DFT results

* Ba2Ca3Mg2(001) slab (Cmmm), outermost layer CaMg2, subsurface Ba2Ca2 and, on the other side, outermost layer Ba2Ca2, subsurface CaMg2: r2SCAN γ_avg 0.50 J m-2, mean surface stress (f_xx + f_yy)/2 (tension positive) 0.4 N/m
* BaCu2Ga(10-11) slab (R-3m), outermost layer Ga, subsurface Cu and, on the other side, outermost layer Cu, subsurface Ba: r2SCAN γ_avg 0.98 J m-2, mean surface stress (f_xx + f_yy)/2 (tension positive) 0.1 N/m
* Ba4P2O(101) slab (I4/mmm), outermost layer BaO, subsurface Ba and, on the other side, outermost layer Ba, subsurface P: r²SCAN+rVV10 γ_avg 0.53 J m-2, mean surface stress (f_xx + f_yy)/2 (tension positive) 0.6 N/m
* HoMgSn(110) slab (I4/mmm), outermost layer Mg, subsurface HoSn and, on the other side, outermost layer HoSn, subsurface Mg: r2SCAN γ_avg 1.02 J m-2, mean surface stress (f_xx + f_yy)/2 (tension positive) 0.7 N/m
* Heusler YCu2In(111) slab, outermost layer Cu, subsurface In and, on the other side, outermost layer Y, subsurface Cu: r2SCAN γ_avg 1.33 J m-2, mean surface stress (f_xx + f_yy)/2 (tension positive) 3.0 N/m
* shandite-type Ni3Sn2S2(0001) slab (R-3m), outermost layer Sn, subsurface S and, on the other side, outermost layer S, subsurface Ni3Sn: r2SCAN γ_avg 0.50 J m-2, mean surface stress (f_xx + f_yy)/2 (tension positive) 1.2 N/m
* ordered Mg0.125Zn0.875O(21-30) slab (P3m1), outermost layer half a plane of Zn2O2, subsurface half a plane of Zn2O2, half a plane of Zn2O2, MgO (out of MgZnO2) and Zn2O2 and, on the other side, outermost layer ZnO (out of MgZnO2), subsurface half a plane of Zn2O2, half a plane of Zn2O2, half a plane of Zn2O2 and MgZnO2: r2SCAN γ_avg 1.23 J m-2, filled surface-state level above E_v 0.16 eV, mean surface stress (f_xx + f_yy)/2 (tension positive) -0.9 N/m
* Cu2Ga2Te3Se(11-1) slab (C2), outermost layer GaTe, subsurface CuTe and, on the other side, outermost layer CuGaTeSe, subsurface CuTe: r²SCAN+rVV10 γ_avg 0.50 J m-2, mean surface stress (f_xx + f_yy)/2 (tension positive) 0.5 N/m
* Cs2Mo3As3(21-30) slab (P-6m2), outermost layer As (out of CsAs2), subsurface As (out of CsMoAs), Mo (out of CsMo), Mo (out of MoAs) and As and, on the other side, outermost layer As, subsurface As (out of MoAs), Cs (out of CsMo), Mo, CsMo (out of CsMoAs), Cs, CsAs (out of CsAs2) and Mo: r²SCAN+rVV10 γ_avg 0.61 J m-2, mean surface stress (f_xx + f_yy)/2 (tension positive) 0.2 N/m
* CdGaSbSe(10-11) slab (R3m), outermost layer Cd, subsurface Sb and, on the other side, outermost layer Se, subsurface Ga: r²SCAN+rVV10 γ_avg 0.75 J m-2, mean surface stress (f_xx + f_yy)/2 (tension positive) 0.1 N/m
* Ba2Fe2N3(010) slab (Cmce), outermost layer N, subsurface Ba and, on the other side, outermost layer Ba, subsurface Fe: r2SCAN γ_avg 0.88 J m-2, mean surface stress (f_xx + f_yy)/2 (tension positive) 0.2 N/m
* Sb2Se (P-3m1), (0001) surface, ending in Sb over Sb and Sb and, on the other side, ending in Se over Sb: r²SCAN+rVV10 γ_avg 0.21 J m-2, cleavage energy 25.7 meV/Å^2, mean surface stress (f_xx + f_yy)/2 (tension positive) 0.6 N/m
* lonsdaleite germanium(10-11) slab, outermost layer Ge, subsurface Ge: r2SCAN γ_avg 1.22 J m-2, mean surface stress (f_xx + f_yy)/2 (tension positive) 0.8 N/m [measured: Ge (Fd-3m): surface energy = 1.06 J/m² ({111} implied)]
* barium hafnium sulfide(010) slab (Pnma), outermost layer S, subsurface Hf and, on the other side, outermost layer BaS, subsurface S: r2SCAN γ_avg 0.62 J m-2, mean surface stress (f_xx + f_yy)/2 (tension positive) 0.9 N/m
* AgCuGa2Se4(110) slab (I-4), outermost layer AgGaSe2, subsurface Se and, on the other side, outermost layer Se, subsurface CuGa: r2SCAN γ_avg 0.37 J m-2, mean surface stress (f_xx + f_yy)/2 (tension positive) 0.7 N/m
* Cu2Al2Te3S(110) slab (C2), outermost layer Cu, subsurface Te and, on the other side, outermost layer Te, subsurface Al: r²SCAN+rVV10 γ_avg 0.53 J m-2, mean surface stress (f_xx + f_yy)/2 (tension positive) 0.4 N/m